{"formula": "Sr₆PtP₂N", "sg": "P2₁/c", "xc": "r2SCAN+rVV10 shifted to the HSE06 gap", "refractive index at long wavelengths": 3.46, "electronic permittivity": 12.0, "refractive index at 589 nm": 3.81, "birefringence at long wavelengths": 0.362, "birefringence at 589 nm": 0.672, "onset of direct absorption at 1 per μm [eV]": 0.46}